## RhPtAl (Pnma)
r²SCAN results
Rh-4d N(E<sub>F</sub>) per eV per Rh atom: 0.95
Pt-5d N(E<sub>F</sub>) per eV per Pt atom: 0.41
Al-3p N(E<sub>F</sub>) per eV per Al atom: 0.11

## Gd3In5 (Cmcm)
r²SCAN results
atomic volume: 26.3 Å^3/atom

## Br<sub>5</sub>CaInTl<sub>2</sub> (Cmc2<sub>1</sub>, orthorhombic)
r²SCAN+rVV10 results
E<sub>hull</sub>: 67 meV/atom
energy of cohesion: 3.19 eV per atom
mass density: 5.09 g cm⁻³
ΔH<sub>f</sub> (incl. SOC): -1.260 eV per atom

## Sr2AgIn (P21/m)
r²SCAN results
Ag 4d orbital occupancy per atom: 9.9
band center ε_4d − E<sub>F</sub> of occupied Ag states: -4.88 eV
In 5s orbital occupancy per atom: 1.6
band center ε_5s − E<sub>F</sub> of occupied In states: -5.29 eV
In 5p orbital occupancy per atom: 3.4
band center ε_5p − E<sub>F</sub> of occupied In states: -1.12 eV

## Ga<sub>2</sub>Mg<sub>3</sub>Ni<sub>2</sub> (Pbcm, orthorhombic)
r²SCAN results
Ni 3d orbital occupancy per atom: 9.0
band center ε_3d − E<sub>F</sub> of occupied Ni states: -1.77 eV
Ga 4s orbital occupancy per atom: 1.5
band center ε_4s − E<sub>F</sub> of occupied Ga states: -6.63 eV
Ga 4p orbital occupancy per atom: 3.2
band center ε_4p − E<sub>F</sub> of occupied Ga states: -2.77 eV

## Ba<sub>2</sub>BiO<sub>6</sub>Yb (R-3, rhombohedral)
r²SCAN results
in-plane (ab) hole effective mass: 3.0 m₀
hole mass parallel to the c-axis: 3.8 m₀

## Ag5Zn2Ga4 (C2/m)
r²SCAN results
CIELAB lightness L*: 89
CIE 1976 a* coordinate: 0.00
b*: -2
metric chroma C*<sub>ab</sub>: 2

## GaNb<sub>6</sub>Sb (Pm-3, cubic)
r²SCAN results
first-neighbor distance r(Nb–Nb): 2.60 Å
first-neighbor distance r(Nb–Ga): 2.92 Å
first-neighbor distance r(Nb–Sb): 2.93 Å